Calculated properties

- Sc4Ti3O12 (P-1): DFT (r2SCAN) shear modulus 96 GPa, Young's modulus 250 GPa
- rhombohedral Sc₃TaN₄ (R-3m): DFT (r2SCAN) shear modulus 167 GPa, Young's modulus 409 GPa
- tetragonal Cd₂GeSe₄ (I-4): r²SCAN+rVV10 shear modulus 18 GPa, Young's modulus 47 GPa
- triclinic Rb₄SnO₄ (P-1): DFT (r2SCAN) shear modulus 13 GPa, Young's modulus 34 GPa
- ε-NiIn (P6/mmm): DFT (r2SCAN) shear modulus 59 GPa, Young's modulus 152 GPa
- weberite-type La₃TaO₇: DFT (r2SCAN) shear modulus 72 GPa, Young's modulus 183 GPa
- monoclinic ZnBe₂S₃ (Cc): DFT (r2SCAN) shear modulus 55 GPa, Young's modulus 138 GPa
- monoclinic Zr₄AsTe₅ (C2/m): r²SCAN+rVV10 shear modulus 38 GPa, Young's modulus 94 GPa
- tetragonal ZnSc₂O₂ (I4/mmm): DFT (r2SCAN) shear modulus 43 GPa, Young's modulus 112 GPa
- cubic CoPt₃ (Pm-3m): r²SCAN+rVV10 shear modulus 103 GPa, Young's modulus 272 GPa
- triclinic MnH₆C₂P₂O₆ (P-1): DFT (r2SCAN) shear modulus 24 GPa, Young's modulus 62 GPa
- trigonal SmAl₃Br₁₂ (P3₁21): r²SCAN+rVV10 shear modulus 5 GPa, Young's modulus 13 GPa
- orthorhombic ordered Hf₀.₂₅Ti₀.₇₅N (Cmmm): DFT (r2SCAN) shear modulus 190 GPa, Young's modulus 467 GPa
- NdRh6Sb4 (P-6m2): r²SCAN+rVV10 shear modulus 53 GPa, Young's modulus 145 GPa
- rhombohedral MgFe(CO₃)₂ (R-3): r²SCAN+U shear modulus 54 GPa, Young's modulus 142 GPa
- rhombohedral ZnMnTi₂O₆ (R3): DFT (r2SCAN) shear modulus 66 GPa, Young's modulus 176 GPa